## one additional C atom incorporated in an amorphous TaC matrix, in one cell, at the highest saddle of the easiest endless path, with nearby atoms C 1.39, Ta 2.02, Ta 2.05, Ta 2.31 Å away
DFT-r2SCAN results
remark: a learned potential made the glass; no mode is imaginary here, as the unstable one also moves the host
ν_min of the three C modes (host fixed): 123 cm-1
frequency of the second-lowest of the three carbon vibrational modes with the host held fixed: 862 cm-1
carbon vibrational wavenumber in the fixed host (highest of three modes): 914 cm-1

## one additional C atom incorporated in an amorphous Ti₃₅Si₂₂N₄₃ matrix, single cell, lowest-energy configuration, local environment Ti (2.04, 2.11, 2.11, 2.12, 2.15, 2.18 Å)
DFT-r2SCAN results
remark: a most stable site has a host atom moved to another place, and a lower one may have been missed; a learned potential made the glass
ν_min of the three C modes (host fixed): 558 cm-1
frequency of the second-lowest of the three carbon vibrational modes with the host held fixed: 626 cm-1
carbon vibrational wavenumber in the fixed host (highest of three modes): 666 cm-1

## transition state for diffusion of C into the ferromagnetic Ni(111) surface, C areal density 2.1 nm⁻², path endpoints: lowest-energy sites on the surface and up to 2.15 Å below it
rev-vdW-DF2 results
C local-mode frequency, lower of two normal to the migration path, host frozen: 772 cm-1
higher frequency of the two C modes orthogonal to the reaction coordinate in a rigid host: 809 cm-1

## one additional C atom incorporated in an amorphous TiN matrix, in one cell, at the highest saddle of the easiest endless path, with nearby atoms N 1.44, Ti 2.00, Ti 2.08, Ti 2.24, Ti 2.26, Ti 2.35 Å away
DFT-r2SCAN results
remark: a learned potential made the glass; no mode is imaginary here, as the unstable one also moves the host
ν_min of the three C modes (host fixed): 407 cm-1
frequency of the second-lowest of the three carbon vibrational modes with the host held fixed: 576 cm-1
carbon vibrational wavenumber in the fixed host (highest of three modes): 795 cm-1